[hybrid DFT (HSE06)] Pt4SeS3 (space group I-42m, #121): calculated least direct gap = 1.60 eV
[r2SCAN+U] In3VO6 (space group Ia-3, #206): volume = 12.4 Å³/atom
[r2SCAN+rVV10] Rb2HgAsI6 (space group Fm-3m): density = 4.94 g/cm³, energy above competing phases = 72 meV/atom, cohesive energy = 2.20 eV/atom, states at Fermi level = 0.19 per eV per atom
[r2SCAN+rVV10, for the best-conducting or the mean polarisation] Sc6O (space group P-31m, #162) (remark: above a zero of ε1 at 0.16 eV that is too damped to count): energy of the lowest plasmon for the best-conducting or the mean polarisation = 12.91 eV
[r2SCAN, harmonic] AgCuZnSnTe4 (space group I-4): root-mean-square displacement of Cu along one axis at 298 K by r2SCAN = 0.1401 Å
[DFT (r2SCAN)] MgAg2Cd (space group Fm-3m, #225): density = 8.01 g/cm³, energy above competing phases = -8 meV/atom, cohesive energy = 2.28 eV/atom, states at Fermi level = 0.26 per eV per atom
[r2SCAN+rVV10] Sb3Te2 (space group R-3m, #166): bulk modulus = 45 GPa
[PBEsol, Reuss's bound at 300 K] Fe5Pd7 (space group C2/m): Reuss bulk modulus at 300 K by PBEsol = 182.5 GPa